elementary step cyclo[CH(O)CHCHCHCHCH]* + O* -> cyclo[CCHCH(O)CHCHCH]* + OH* on the Mo(321) surface; harmonic transition-state theory on RPBE//rev-vdW-DF2; log10 of the forward rate constant in s⁻¹ (200 °C, per site at unit coverages) -3.0; log10 of the forward rate constant in s⁻¹ (300 °C, per site at unit coverages) -0.2; log10 of the forward rate constant in s⁻¹ (400 °C, per site at unit coverages) 1.8; log10 of the backward rate constant in s⁻¹ (300 °C, per site at unit coverages) 6.4
ALD surface step N₂H₄* + O* → NH₂NH* + OH* on Ru(0001) with 11.8 nm⁻² of preadsorbed O, 1.02 nm² cell; harmonic transition-state theory on RPBE//rev-vdW-DF2 (remark: the barrier may be too low, as DFT didn't follow the whole path); log10 of the forward rate constant in s⁻¹ (200 °C, per site at unit coverages) 3.7; log10 of the forward rate constant in s⁻¹ (300 °C, per site at unit coverages) 5.2; log10 of the forward rate constant in s⁻¹ (400 °C, per site at unit coverages) 6.4; log10 of the backward rate constant in s⁻¹ (300 °C, per site at unit coverages) 5.2